First-principles data

crystal, symmetry, method, remark, formation enthalpy [eV per atom]
CsAuCaTe2, "Cmme, no. 67", r2SCAN+D3(BJ), doubtful: it includes the strain energy of another functional's geometry, -1.1
CuGaSeS, "Cc, no. 9", r2SCAN+D3(BJ)-ATM, -, -0.7
Y6In2O, Fm-3m, vdW-DF2, -, -0.9
CsPbInCl6, "P312, no. 149", DFT-HSE06, -, -1.5
Nb4Co3Ir, I4/mmm, RPA@r2SCAN, -, -0.1
HfZrSn2Se4Te4, "C2/m, no. 12", DFT-r2SCAN, doubtful: it includes the strain energy of another functional's geometry, -0.7
ordered Cs1.5Na1.5P, "R-3m, no. 166", DFT-r2SCAN, -, -0.4
InGaAlN3, "Pmm2, no. 25", PET-OMat-S (machine-learned potential), -, -0.6
Zn5NiO6, "C2/m, no. 12", DFT-HSE06, -, -1.4
ScAlSb2S6, "R3m, no. 160", PET-OMAD-S+D3(BJ) (machine-learned potential), -, -1.0
TiMo3N4, "P-3m1, no. 164", r2SCAN+SOC, -, -0.8
Zr4AgZn, "P4/mmm, no. 123", TPSS, doubtful: it includes the strain energy of another functional's geometry, -0.1
CrMo2Ir6Zn3, "Cmmm, no. 65", DFT-PBEsol, -, -0.3
La2Zn3, "P-3m1, no. 164", DFT-PBEsol, -, -0.2
Si3P4, "P31c, no. 159", PET-MAD-S 1.6 (machine-learned potential), -, 0.0
InGaAlAs3, "C222_1, no. 20", DFT-r2SCAN, -, -0.5
RbCO3, "R-3c, no. 167", DFT-r2SCAN, -, -1.4
MgZr6Al, "P4/mmm, no. 123", PET-OMat-S (machine-learned potential), -, -0.1
Hf2MoPd, Fm-3m, DFT-HSE06, doubtful: it includes the strain energy of another functional's geometry, -0.5
Hg7Se5Te2, R3m, PET-OMat-S+D3(BJ) (machine-learned potential), -, -0.1
YScCu2O2Se2, "P4mm, no. 99", DFT-PBEsol, -, -1.9
Al3BN2P2, "P-4m2, no. 115", optB88-vdW, -, -1.0
WAg2Cu, "P4/mmm, no. 123", PET-OMat-S (machine-learned potential), -, 0.4
TaFeIrAl, "F-43m, no. 216", mBEEF, -, -0.7